First-principles data

- near-interface trivalent silicon (two Si back bonds, one O back bond), Al₂O₃ on Si(001), 0.6 Å into the Si from interface 1, the upper (001) face of Si against Al2O3, total charge 0, reaction: Si-H + NH3 → Si-NH2 + H2: r²SCAN+rVV10 + transition-state theory with a kT/h prefactor (remark: one path at one site in one model; the bonds that change differ from those named; the products have a lower arrangement; not checked against measurements) log10 of the zero-point-corrected reverse rate per second (at 125 °C) 5.4, log10 of the zero-point-corrected reverse rate per second (at 400 °C) 8.7
- threefold-coordinated Si atom (O_3≡Si•) near the interface of SiO₂ on Si(001) (model 4), 3.3 Å into the amorphous SiO2 from interface 1, total charge 0, reaction: Si• + H2O → Si-OH + H: HISS + transition-state theory with a kT/h prefactor (remark: one path at one site in one model; the bonds that change differ from those named; a higher saddle may be missing; only one step of a longer route, starting from an intermediate; not checked against measurements) log10 of the zero-point-corrected reverse rate per second (at 125 °C) 0.7, log10 of the zero-point-corrected reverse rate per second (at 400 °C) 5.9